Calculated properties

the reaction Ir(MeCp)(chd)* + O* → Ir(chd)* + cyclo[C(CH3)(O)CHCHCHCH]* on Ir(111), chd: 1,3-cyclohexadiene; RPBE//rev-vdW-DF2 (remark: the path may rise further; only an estimate, as no saddle converged); Ea relative to separately adsorbed reactants 0.90 eV